Calculations on HfTiN2Cl2 (P2_1/m) with r2SCAN+rVV10 yield a theoretical density of 5.01 g/cm3, an energy relative to competing phases of 34 meV atom⁻¹ and a cohesion energy of 5.97 eV atom⁻¹. Calculations on cubic perovskite CsCaF3 with r2SCAN+rVV10 yield a theoretical density of 4.23 g/cm3, an energy relative to competing phases of -12 meV atom⁻¹ and a cohesion energy of 4.91 eV atom⁻¹. With r2SCAN meta-GGA, we obtain for MgCoNi5Ge (magnesium cobalt nickel germanide) (Immm) a theoretical density of 8.17 g/cm3, a cohesion energy of 4.27 eV atom⁻¹ and a DOS at EF of 0.652 per eV per atom. With r2SCAN meta-GGA, we obtain for TiTe (P4/nmm) a theoretical band-gap energy of 0.00 eV. With r2SCAN+U, we obtain for rutile MoO2 (P42/mnm) a current spin polarization P (maximized over direction) of 0.0 %, a maximum altermagnetic spin splitting of 0.00 eV, a mean altermagnetic spin-splitting energy ⟨ΔE⟩ of 0.000 eV and an energy gain of the most stable altermagnetic configuration over the lowest non-altermagnetic one of -166.9 meV per magnetic atom. With r2SCAN+rVV10, we obtain for KAs4O6I (P6/mmm) an E_form of -1.40 eV atom⁻¹. Calculations on Ba2LaCoO (barium lanthanum cobalt oxide) (C2/m) with r2SCAN meta-GGA yield an average volume per atom of 33.7 Å^3/atom. Calculations on FeBe4Si (F-43m) with r2SCAN meta-GGA yield a net spin moment of 0.00 μB/atom. Calculations on Li2BeF4 (lithium beryllium fluoride) (Fd-3m) with r2SCAN meta-GGA yield a G of 56.6 GPa and an elastic modulus (E) of 140 GPa. Calculations on W3As2O12 (P31m) with r2SCAN meta-GGA yield a net spin moment of 0.00 μB/atom. Calculations on Ca2AsN3 (Cmc21) with HSE06 hybrid DFT yield a theoretical smallest direct gap of 4.05 eV. With HSE06 hybrid DFT, we obtain for La4MgO4Te3 (R-3m) a theoretical band-gap energy of 2.06 eV. With r2SCAN meta-GGA, we obtain for SrCaRh4As4 (strontium calcium rhodium arsenide) (P4/mmm) an average volume per atom of 19.2 Å^3/atom. Calculations on KSc2InSe4 (potassium scandium indium selenide) (P2/m) (gap: HSE06, wavelength: 589, thickness: 500) with r2SCAN with independent particles and HSE06's gap, at long wavelengths yield a n(0) (IPA) of 2.82 and an independent-particle birefringence Δn in the long-wavelength limit of 0.081. With DFT (PBE), we obtain for Hf6NiPd2 intermetallic (I4/mcm) a G of 15 GPa and an elastic modulus (E) of 45 GPa. With r2SCAN+U, we obtain for Tl3TiF6 (thallium titanium fluoride) (Immm) a theoretical band-gap energy of 1.21 eV.